Calculated properties

compound  system  theory  remark  ⁶⁷Zn C_Q [MHz]  EFG asymmetry parameter η
reduced-density amorphous InGaZnO₄ (ρ = 5.53 g cm⁻³)  Zn atom (bonded to 5 O at 1.91 to 2.16 Å), quenched structure 3, no defects  DFT (r2SCAN)  such values missed their lab check; a learned potential made the glass  -9.0  0.38